First-principles data

1. Pt2Sn5 (space group R-3m): r²SCAN+SOC D(E) averaged from about 0.2 eV below to about 0.2 eV above E_F 0.357 states/eV per atom
2. rhombohedral Ba2PtSi (space group R3m), neutral vacancy on the platinum sublattice, 28-atom cell, μ_i = μ_i(pure element): PET-MAD-S 1.6 (machine-learned potential) energy of formation 2.70 eV